First-principles data

Task: estimate the transition-state theory on ωB97M-V//r2SCAN+rVV10 result for the reaction O-H* + HfCl4 → O-HfCl3* + HCl at a full inhibitor layer of trimethoxy(propyl)silane (bound by Si(nPr)(OMe)3 + H* → SiC5H13O2* + CH4O; 2.3 per nm²) on hydroxylated (1̄11) surface of monoclinic ZrO₂, with 4.5 bridging OH groups per nm² (1.33 nm² supercell, gas pressure 10 Pa) (remark: not checked against measurements; other bonds change too; with estimated vibrations).
Answer: activation energy for reaction out of the adsorbed state from the Arrhenius equation at 250 °C 0.67 eV, log10 of the first-order rate constant for reaction of the adsorbed species, in s⁻¹, at 250 °C 4.9, log10 kr (reverse reaction, kr in s⁻¹) at 250 °C 10.8 and log10 of the reactive uptake coefficient at 250 °C -8.4

Q: What does PBE0-D3(BJ) give for the gas-phase reaction Ti(NEt2)(OMe)3 → Ti(NHEt)(OMe)3 + C2H4 (remark: not checked against measurements)?
A: The reaction enthalpy ΔHr at T = 298 K is 94.4 kJ/mol and the reaction entropy at 298 K and 1 bar is 171 J/(mol K).

Q: What does ωB97X-D3(BJ) give for gaseous Mo(C2H4)(CO)3⁺ (doublet, cation of: tricarbonyl(ethylene)molybdenum)?
A: The lowest spin population on any one carbonyl ligand from Hirshfeld analysis is 0.05 and the highest Hirshfeld spin population on one carbonyl ligand is 0.11.

Task: estimate the r²SCAN result for substitutional ruthenium in wolfram (W) (remark: the same calculation in PBEsol missed its lab check).
Answer: isotropic elastic dipole (positive for lattice expansion) -3.9 eV

Q: What does RPBE ΔSCF on r2SCAN+rVV10 geometries give for a C atom (bonded to 2 F and C, and to Mo of the surface) of intact adsorbed hexafluorobutadiene on uncovered (110) face of molybdenum (at a coverage of 0.89/nm²) (remark: not checked against measurements; at best metastable, as a reacted form is lower)?
A: The work-function-corrected C 1s BE shift (adsorbate-free surface Φ added) relative to C bonded to 2 F and C in gas-phase C₄F₆ is -3.82 eV.

Q: What does HSE give for a barium substitutional on carbon in 4H-carborundum in P6₃mc (Wyckoff position 2b, coordinated by 4 Si at an average distance of 1.88 Å, chemical potentials referenced to the elemental phases (Δμi = 0)) (remark: not checked against measurements)?
A: The formation energy with the Fermi level at midgap is 12.62 eV, the q minimizing the formation energy E_f(q) at EF = Eg/2 above the VBM is 2 e, the E_f(q = +4, EF = E_VBM) is 7.83 eV, the E_f(q = +3, EF = E_VBM) is 8.45 eV, the E_f(q = +2, EF = E_VBM) is 9.48 eV and the E_f(q = +1, EF = E_VBM) is 11.33 eV.

Task: estimate the ωB97M-V//ωB97X-D3(BJ) result for the gas-phase reaction e + Ru(CO)₃(PF₃) → PF₃⁺ + Ru(CO)₃ + 2e (remark: not checked against measurements).
Answer: thermodynamic threshold (T = 0 K) 13.09 eV

Task: estimate the r2SCAN+rVV10//rev-vdW-DF2 result for the (201) surface of RhSi in Pnma (outer planes as cut: RhSi/RhSi/Rh/Si at depths of 0.0/1.0/1.3/1.6 Å, axes: 5.6 × 3.1 × 6.4 Å) (remark: not checked against measurements).
Answer: surface energy σ 2.70 J m⁻²